Simulation summary

1. MgZn2Sn5O8 [Pmm2]: RS-DDH calculated band gap 2.0 eV
2. rubidium calcium chloride (RbCaCl3) [No. 161], neutral V_Cl defect, periodic cell with 30 atoms: PBEsol+D3 (remark: doubtful) net spin moment of the cell 0.000 μB, largest spin moment on one atom 0.000 μB
3. Sr2Ca3Zn2 [P-1], neutral Ca vacancy (4-fold site), 35-atom cell: rev-vdW-DF2 density of states within about 0.4 eV of the Fermi level 1.108 states/eV per atom
4. CdHg2SeO6 [No. 2], Cl_O defect (site 1 of 6), sublattice concentration 1/24: HSE06 calculated widest gap near the Fermi level 1.589 eV, calculated gap between filled and empty levels 1.589 eV, net spin moment of the cell 1 μB, largest spin moment on one atom 0.202 μB
5. C14 Laves phase TaCo2: PBEsol+DMFT largest lasting moment of a d shell in the paramagnet 0.359 μB, largest instantaneous moment of a d shell 1.513 μB
6. Sr2PdAg [No. 225], (110) face, film 5.3 angstroms in thickness: mTASK (remark: doubtful) work function 1.3 eV
7. Ba2IrO6 [No. 225], (110) face, film 5.7 angstroms in thickness: v2-sregTM density of states within about 0.2 eV of the Fermi level 0.790 states/eV per atom
8. HfOsAs [No. 189], (10-10) face, film 22.5 angstroms in thickness: PBEsol work function 3.9 eV
9. A15 trichromium silicide, Ta_Cr defect, sublattice concentration 1/24: HISS density of states within about 0.4 eV of the Fermi level 0.403 states/eV per atom
10. FePd3Cu [No. 63]: LDA net moment 0.8 μB/atom
11. MgTl2SiTe4 [No. 121]: TM (remark: doubtful: it includes the strain energy of another functional's geometry) energy of formation -0.4 eV/atom
12. YAl [No. 63], (001) face, film 4.4 angstroms in thickness: LDA density of states within about 0.2 eV of the Fermi level 1.220 states/eV per atom
13. La4Pd2Ag5 [No. 10], (100) face, film 14.8 angstroms in thickness: vdW-DF-cx work function 3.1 eV
14. LiTlZnSe2 [No. 12], neutral Zn_Tl defect, 30-atom cell, chemical potentials of the pure elements: r2SCAN+rVV10 defect formation energy 1.8 eV
15. SrMg2Ag, (001) film, thickness: approx. 13 Å: MS-PBEl (remark: doubtful) density of states within about 0.2 eV of the Fermi level 0.557 states/eV per atom
16. Mg2CuNiGe2 [No. 72]: r2SCAN+rVV10 volume 16 Å³/atom